Calculated properties

bare a-InGaZnO4, recoil ejection of O from the surface, outward normal kick of 8.014 eV, O site with 1 O-Zn and 2 O-Ga bonds to the surface, 0.90 Å down from the uppermost atom, 1.16 nm² surface cell at 0 K, one trajectory by r2SCAN molecular dynamics (remark: a learned potential made the glass) → rise of the O (at 5.57 fs) 0.54 Å, rise of the O (at 11.88 fs) 1.07 Å, rise of the O (at 18.79 fs) 1.50 Å, rise of the O (at 31.23 fs) 2.02 Å, rise of the O (at 47.81 fs) 2.54 Å, rise of the O (at 68.81 fs) 3.07 Å
Pd in place of one Ta atom 3.3 Å below the Si-terminated TaSi2(10-12) surface by RPBE on rescaled rev-vdW-DF2 geometries (remark: the same calculation in rev-vdW-DF2 missed its lab check on pure metals) → substitution energy (Pd taken from solid Pd, Ta returned to solid Ta) 1.37 eV, segregation energy (from the like site 4.2 Å deep, negative if this site is favored) -0.44 eV
monolayer of Ga2SeTe2 adopting the α-In2Se3 structure, layer sequence Te–Ga–Se–Ga–Te from top to bottom, in a form with both metals fourfold, on its own relaxed lattice by LDA (remark: not checked against measurements; the gap closes away from the polar form, so it's sensitive to the k-mesh) → energy relative to the polar form -26.11 meV per 5-atom cell
Ni solute atom at the Σ3 (112) symmetric tilt grain boundary about [1-10] in fcc Rh, 0.71 nm² per solute atom by PBEsol (remark: only its sign in r2SCAN was checked against measurements) → Rice-Wang change in the work of separation per solute atom (negative if embrittling) (solute left where the cleavage finds it) 0.03 eV
monoclinic ZrO2 (space group #14), technetium substituting for zirconium, spin state with total moment 1 μB for defect charge -2 and 2 μB for defect charge -3 by DD-r2SCAN (remark: the spin is unsure; a lower electronic state was found; one charge is never the lowest (negative U); one vibration describes it poorly; such barriers missed their lab check, and real ones can be far lower) → classical capture barrier from the configuration-coordinate curves (electron capture at charge -2) 0.71 eV
Au/Co(0001) (single adatom, 3% biaxial tensile strain) by RPBE (remark: not checked against measurements) → hopping diffusion barrier in the easiest direction 0.084 eV
gaseous Al(SiH3)2, name: bis(silyl)aluminium by binary-encounter-Bethe (BEB) theory on G0W0 levels//ωB97X-D3(BJ) (remark: not checked against measurements) → electron-impact ionization rate coefficient (Maxwellian electrons, kT = 2 eV) 1e-15 m³/s, electron-impact ionization rate coefficient (Maxwellian electrons, kT = 3 eV) 6e-15 m³/s, electron-impact ionization rate coefficient (Maxwellian electrons, kT = 5 eV) 3.1e-14 m³/s, electron-impact ionization rate coefficient (Maxwellian electrons, kT = 10 eV) 1.3e-13 m³/s
substrate-free ultrathin film of anatase-type TiO2 (parent space group I41/amd, (001) orientation, 6 cation layers), (2×2) surface cell of 57 Å², 6 HF adsorbed per side by r2SCAN+rVV10 (remark: not checked against measurements) → mean bond length of OH bound to 3 cations (at the surface) 2.12 Å, mean Bader charge of OH bound to 3 cations (at the surface) -0.63 e, mean Bader charge of H2O bound to no cations (at the surface) 0.10 e
gaseous Ru(acac), name: (acetylacetonato)ruthenium by binary-encounter-Bethe (BEB) theory on G0W0 levels//ωB97X-D3(BJ) (remark: not checked against measurements; a ground state's spin is unsure) → peak total electron-impact ionization cross section 25.3 Å², electron energy at the peak of the ionization cross section 74 eV
amorphous In-Ga-Zn oxide (In:Ga:Zn = 3:2:1), O atom (bonded to 2 In and 1 Ga at 1.90 to 2.16 Å), defect-free, quenched sample 4 by r2SCAN with semicore states (remark: such values missed their lab check; a learned potential made the glass) → quadrupole coupling C_Q of ¹⁷O 3.88 MHz
MoP (space group P-6m2), F trapped at a vacancy of P, F next to 6 Mo and 1 P by PBEsol on rescaled r2SCAN geometries (remark: not checked against measurements) → binding energy of interstitial F to the vacancy (positive if they attract, without zero-point energy) 2.97 eV, binding energy of interstitial F to the vacancy (positive if they attract, with zero-point energy from r2SCAN) 3.01 eV
grain boundary diffusion of W along the Σ7 (321)[-111] symmetric tilt boundary in fcc Ir by RPBE (remark: the same calculation in r2SCAN missed its lab check) → energy of the substitutional W above the most stable state of W there 0.00 eV, energy of the pair of substitutional W and a vacancy on Ir sites above the most stable state of W there 1.23 eV
reaction Zr(CH3O)(MeCp)2(CH3)* → Zr(cyclo[C(CH2)CHCHCHCH])(CH3O)(MeCp)(CH3)* + H* on Al-terminated D023-ZrAl3(110) by harmonic transition-state theory on rev-vdW-DF2 (remark: this method missed its lab check on barriers) → log10 of the forward rate constant in s⁻¹ (200 °C) -2.4, log10 of the forward rate constant in s⁻¹ (300 °C) 0.2, log10 of the forward rate constant in s⁻¹ (400 °C) 2.1, log10 of the backward rate constant in s⁻¹ (300 °C, per site at unit coverages) -0.4, log10 of the reaction probability per collision from the gas (300 °C) -9.0
beta-Ga2O3, iron-beryllium pair (Fe_Ga–Be_Ga), charge +1, at a 4-fold site of Ga and a 6-fold site of Ga, C1 symmetry, local vibrational mode: the 2nd highest of 2 by r2SCAN (remark: may lie within the host's longitudinal optical band) → share of the mode's kinetic energy (on the defect's Be) 0.58, share of the mode's kinetic energy (on an O 1.57 Å from the defect's Be, the higher in share of 2 such) 0.09, share of the mode's kinetic energy (on an O 1.61 Å from the defect's Be) 0.09, share of the mode's kinetic energy (on an O 1.57 Å from the defect's Be, the lower in share of 2 such) 0.07
HfN (space group Fm-3m), free-standing 1.12 nm thick (110) film, 7 atomic layers by r2SCAN (remark: magnetic here, unlike the bulk, perhaps spuriously) → relaxed interlayer spacing (layers 1 and 2 from the top) 1.452 Å, relaxed interlayer spacing (layers 2 and 3 from the top) 1.656 Å, relaxed interlayer spacing (layers 3 and 4 from the top) 1.603 Å
the reactant complex of the gas-phase protolysis MoO2Br2 + CH3CH2OH → MoO2(CH3CH2O)Br + HBr, singlet by ωB97X-D3(BJ) → Mo-Br distance (bond that the reaction breaks) 2.45 Å, Mo-Br Mayer bond order (bond that the reaction breaks) 0.92, H-O distance (bond that the reaction breaks) 0.97 Å, H-O Mayer bond order (bond that the reaction breaks) 0.94, Mo-O distance (bond that the reaction forms) 2.37 Å, Mo-O Mayer bond order (bond that the reaction forms) 0.24